## Mg3Ir2CuIn3 [P-62m], (10-10) surface, 13.2 Å film
r²SCAN results
average nearest-neighbour interatomic distance: 2.699 Å
film thickness (nucleus to nucleus): 11.74 Å
minimum interatomic distance: 2.648 Å

## BaGd2CoO5 [Immm], Mn_Co, 1/4 substitution
GGA-PBEsol results
density of states N(E) averaged over approximately EF ± 0.4 eV: 0.176 states/eV per atom
spin polarization near the Fermi level: -43.99 %
total spin magnetic moment of the cell: 66.77 Bohr magnetons
largest single-site spin moment (m_max): 6.838 Bohr magnetons

## V6CrOs3Ru2 [Immm]
vdW-DF3-opt2 results
volume per atom: 13.2 Å³/atom

## BaAgSi [P213], (001) surface, 13.6 Å film
LDA results
remark: doubtful: it includes the strain energy of another functional's geometry
surface energy per unit area: 0.90 J/m^2